Computed values

According to r2SCAN+rVV10, the reaction O-H* + SiH2I2 → O-SiHI2* + H2 (first ligand exchange) on α-cristobalite SiO₂(101) surface with 4.9 single silanol groups/nm² (simulation cell of area 1.63 nm²) has a H-H distance at the transition state (a bond that the reaction forms) of 1.15 Å, a TS bond length of the new Si-O bond of 1.77 Å, a TS bond length of the scissile O-H bond of 1.14 Å, a TS bond length of the scissile Si-H bond of 1.64 Å and a TS imaginary frequency (lower bound) of 1280 cm⁻¹. At the r2SCAN+rVV10 level, the reaction H* + H* → H2(g) (recombinative desorption) at neighbouring atoms of two dimers in one row (Ge-H and Ge-H) on clean Ge(001)-(2×1) apart from the reaction site (surface supercell of 2.56 nm²) shows a TS distance between the two H atoms that become bonded of 1.06 Å, a R(Ge-H) in the transition-state geometry, shorter of the two bonds broken of 1.81 Å, a TS bond length of the longer of the two Ge–H bonds that are cleaved of 1.83 Å and a lower bound on the TS imaginary frequency of 1032 cm⁻¹. At the r2SCAN+rVV10 level, the reaction Si-H* + Ge2H6 → Si-GeH2(GeH3)* + H2 on Si0.5Ge0.5(100)-(2×1), with one H on each dimer atom (1.22 nm² cell) (remark: one random arrangement of the alloy) shows a H-H separation at the saddle point (bond formed in the reaction) of 0.81 Å, a dTS(Ge–Si) of the bond formed in the reaction of 3.80 Å, a dTS(Si–H) of the bond cleaved in the reaction of 2.24 Å, a dTS(Ge–H) of the bond cleaved in the reaction of 2.15 Å and a lower limit of the transition-state imaginary frequency of 362 cm⁻¹. According to r2SCAN+rVV10, the reaction Si-H* + SiH3Cl → Si-SiH2Cl* + H2 on Si(110) surface with each topmost Si atom capped by one hydrogen atom (supercell area of 1.25 nm²) has a H-H separation at the saddle point (bond formed in the reaction) of 1.04 Å, a Si-Si separation at the saddle point (bond formed in the reaction) of 2.55 Å, a Si-H interatomic distance at the TS geometry (shorter of two bonds broken in the reaction) of 1.65 Å, a silicon–hydrogen distance in the transition state for the longer of the two such bonds broken in the reaction of 1.88 Å and a lower limit of the transition-state imaginary frequency of 981 cm⁻¹. According to r2SCAN+rVV10, the reaction H* + H* → H2(g) (recombinative desorption) at neighbouring atoms of two dimers in one row (Si-H and Si-H) on hydrogen-terminated Si(001)-2×1 surface with one phosphorus atom on the nearest equivalent top-layer site that is not bonded to the reacting site (P site unoccupied by H, 2.36 nm² periodic cell) has a TS distance between the two H atoms that become bonded of 0.81 Å, a R(Si-H) in the transition-state geometry, shorter of the two bonds broken of 2.24 Å, a TS bond length of the longer of the two Si–H bonds that are cleaved of 2.28 Å and a lower bound on the TS imaginary frequency of 361 cm⁻¹.